When α-KrF$_2$ is calculated with r2SCAN+D3(BJ) (remark: without LO-TO splitting), the ω$_{max}$(Γ) is 501 1/cm.

When Cr$_4$Mg$_2$CAs [P-3m1] is calculated with DFT-PBEsol (remark: without LO-TO splitting), the ω$_{max}$(Γ) is 730 1/cm.

We ran DFT-r2SCAN on MnCoHfSi$_2$ [I-4m2] (remark: without LO-TO splitting) and found that its ω$_{max}$(Γ) is 483 1/cm.

When Zr6FeZn5 [Immm] is calculated with DFT-PBEsol (remark: without LO-TO splitting), the ω$_{max}$(Γ) is 245 1/cm.

We ran PET-OMAD-S (machine-learned potential) on AuSbSe [C2/m] (remark: without LO-TO splitting) and found that its ω$_{max}$(Γ) is 186 1/cm.

When LaSi2 [I41/amd] (on the lattice of CmSi2) is calculated with DFT-PBEsol (remark: without LO-TO splitting), the ω$_{max}$(Γ) is 485 1/cm.

We ran SevenNet-l3i5 (machine-learned potential) on RbKHgSb [P-6m2] (remark: without LO-TO splitting) and found that its ω$_{max}$(Γ) is 109 1/cm.

When BaPdSn$_2$ [C2/c] is calculated with PET-MAD-S 1.6 (machine-learned potential) (remark: without LO-TO splitting), the ω$_{max}$(Γ) is 170 1/cm.

When MnPt4Li3 [Pmmm] is calculated with DFT-PBEsol (remark: without LO-TO splitting), the ω$_{max}$(Γ) is 433 1/cm.

When Ni$_4$ZnO$_8$ [R-3m] is calculated with CHGNet 0.3.0 (machine-learned potential) (remark: without LO-TO splitting), the ω$_{max}$(Γ) is 532 1/cm.

When Nb2TiGeC4 [P3m1] is calculated with DFT-PBEsol (remark: without LO-TO splitting), the ω$_{max}$(Γ) is 638 1/cm.

When CrTiNbN$_3$ [P3m1] is calculated with SevenNet-0 (machine-learned potential) (remark: without LO-TO splitting), the ω$_{max}$(Γ) is 619 1/cm.

We ran SevenNet-l3i5 (machine-learned potential) on AgCu$_7$ [R-3m] (remark: without LO-TO splitting) and found that its ω$_{max}$(Γ) is 269 1/cm.

We ran MACE-MPA-0 (machine-learned potential) on Ti$_2$WFe$_3$ [P4/mmm] (remark: without LO-TO splitting) and found that its ω$_{max}$(Γ) is 307 1/cm.

We ran MACE-MPA-0 (machine-learned potential) on Pd2AuCuSn4 [P-3m1] (remark: without LO-TO splitting) and found that its ω$_{max}$(Γ) is 197 1/cm.

When Mg$_2$Cd$_2$S$_3$Se [Cmm2] is calculated with GAM (remark: without LO-TO splitting), the ω$_{max}$(Γ) is 303 1/cm.

When Nb$_4$VC$_4$ [I4/m] is calculated with MACE-MPA-0 (machine-learned potential) (remark: without LO-TO splitting), the ω$_{max}$(Γ) is 707 1/cm.

When ZrMn$_6$GaGe$_5$ [P-6m2] is calculated with SevenNet-0 (machine-learned potential) (remark: without LO-TO splitting), the ω$_{max}$(Γ) is 242 1/cm.

We ran BEEF-vdW on BeHgZn2S4 [R3m] (remark: without LO-TO splitting) and found that its ω$_{max}$(Γ) is 582 1/cm.

When Fe$_2$CoPt$_3$ [Cmmm] is calculated with EAM (force field) (remark: without LO-TO splitting), the ω$_{max}$(Γ) is 238 1/cm.

When C4H3BrN2 [P21/c] (at 4 GPa) is calculated with r2SCAN+D3(BJ) (remark: without LO-TO splitting), the ω$_{max}$(Γ) is 3220 1/cm.

When BaTa$_2$As$_2$O$_{11}$ [R-3m] is calculated with DFT-PBEsol (remark: without LO-TO splitting), the ω$_{max}$(Γ) is 1049 1/cm.

We ran DFT-PBEsol on Sc$_3$AsS$_3$ [P2$_1$/m] (remark: without LO-TO splitting) and found that its ω$_{max}$(Γ) is 375 1/cm.

We ran EAM (force field) on Co7Pb [I4/mmm] (remark: without LO-TO splitting) and found that its ω$_{max}$(Γ) is 273 1/cm.